DFT results

## Mo (#229), periodically ordered alloy containing 1 Al_Mo per 16 Mo lattice sites, neutral Mo15Al cell of symmetry Pm-3m, in tension along [100], other stresses relaxed
RPBE results
true tensile stress (at 15% tensile strain): 23.1 GPa
true tensile stress (at 17.5% tensile strain): 20.4 GPa